Computed values

Formula; Symmetry; Method; Result
CuCr2O4H; P-6m2; r²SCAN+U shifted to the HSE06 gap; "direct absorption onset at α = 1 μm⁻¹ 3.91 eV; theoretical energy difference ΔE (absorption onset minus band gap) 0.40 eV; direct absorption onset at α = 10 μm⁻¹ 3.97 eV; linear absorption coefficient (direct transitions, 589 nm) 0.00 per μm; limiting efficiency of a 0.5-micrometre-thick solar cell based on the direct absorption spectrum 0.1 %"
Hf3Pt2Si3; Cmcm; DFT (r2SCAN); "electronic density of states N(EF) with SO coupling 0.36 per eV per atom; E_coh (SOC) 6.33 eV atom⁻¹"
CsLiSrBr4; P21/m; r²SCAN+rVV10 shifted to the HSE06 gap; "refractive index nb at 589 nm 1.76; RI (589 nm, ⊥ bc plane) 1.76; n (E ∥ c, λ = 589 nm) 1.78"
Pb4InSb3O13; R3m; DFT (r2SCAN); "closest Sb–O contact distance 1.95 Å; closest In–O contact distance 2.15 Å; closest Pb–O contact distance 2.27 Å"
RbTl2PaF8; I-4m2; DFT (r2SCAN); "closest Pa–F contact distance 2.22 Å; closest Rb–F contact distance 2.83 Å; closest Tl–F contact distance 2.83 Å"
RbCeSnSe3; P2_1/m; r²SCAN+rVV10; me* 0.43 m₀
Ag5Te6; C2/m; r²SCAN+rVV10; "mean net atomic charge of Ag from Bader analysis 0.15 e; mean net atomic charge of Te from Bader analysis -0.13 e"
Ca2ZrTiSi2O10; P-1; DFT (r2SCAN); "O 2p PDOS per atom integrated over occupied states 5.1; O 2p-band center vs. VBM (occupied states) -2.13 eV"
CuMg(SO4)2; P21/c; hybrid DFT (HSE06); theoretical smallest valence-to-conduction band separation at the same k-point 4.07 eV
Ca3Au2Zn2P4; P-3m1; DFT (r2SCAN); "Re(ε) at 633 nm 16; imaginary part of the dielectric function at 633 nm 3.7"
CaPdCuP2; I-4m2; DFT (r2SCAN); "σ_abs/V for a small spherical nanoparticle in water at λ = 400–700 nm 14 μm²/μm³; σ_abs/V for a small spherical nanoparticle in water at λ = 700–1350 nm 10 μm²/μm³"
La4RhTe3; P2/c; r²SCAN+rVV10; density of states at the Fermi level 0.58 per eV per atom
Mg(ClO3)2·2H2O; P2_1/c; r²SCAN+rVV10; "mean net atomic charge of Mg from Bader analysis 1.78 e; mean net atomic charge of H from Bader analysis 0.64 e; mean net atomic charge of Cl from Bader analysis 2.21 e; mean net atomic charge of O from Bader analysis -1.09 e"
NpH2F4; P2/m; r²SCAN+rVV10 shifted to the HSE06 gap; "n (λ = 589 nm, E at 3° to c) 1.47; refractive index nb at 589 nm 1.54; refractive index at 589 nm for light polarized almost perpendicular to the bc plane 1.55"
Zr2AuIn; P4/mmm; DFT (r2SCAN); volume per atom 20.5 Å3/atom
Ba4Nd2Cu2O9; P-4n2; r²SCAN shifted to the HSE06 gap; "real part of the refractive index at 589 nm with the electric field perpendicular to c 2.00; n (E ∥ c, λ = 589 nm) 2.35"